| crystal | space group | case | functional | remark | result |
|---|---|---|---|---|---|
| Mg3PdAu5Zn3 | Imm2, orthorhombic | +1.5% strain along [100], no Poisson relaxation | DFT-HSE06 | - | density of electronic states g(E) within roughly 0.4 eV on either side of the Fermi level 0.228 states/eV per atom; strain energy 1.984 meV per atom; uniaxial stress (+ tensile, − compressive) 2.415 GPa |
| TaSe5 | Cmcm, orthorhombic | at p = 3 GPa | HSE06+D3(BJ) | - | mean atomic volume 21.5 Å^3/atom |
| YNiS3 | Pnma, orthorhombic | - | SOGGA | - | density of electronic states g(E) within roughly 0.4 eV on either side of the Fermi level 0.456 states/eV per atom |
| CuNiO2 | C2/m, monoclinic | - | DFT-PBEsol | - | average distance from the Ni site to its 4 nearest neighbors 1.933 Å |
| Be4RuGe | F-43m, cubic | - | SCAN | - | density of electronic states g(E) within roughly 0.2 eV on either side of the Fermi level 0.140 states/eV per atom |
| Pt6InSb | P4/mmm, tetragonal | at the lattice parameters of Ni6InSb | HSE12s | - | density of electronic states g(E) within roughly 0.2 eV on either side of the Fermi level 0.212 states/eV per atom |
| arsenopyrite-type RhSb2 | - | -2.4% [100] uniaxial strain | DFT-PBEsol | - | strain energy 5.529 meV per atom; uniaxial stress (+ tensile, − compressive) -3.417 GPa |
| Zn6Se5Te | P-3m1 | - | vdW-DF-C09 | doubtful: it includes the strain energy of another functional's geometry | formation energy from the elements -0.40 eV per atom |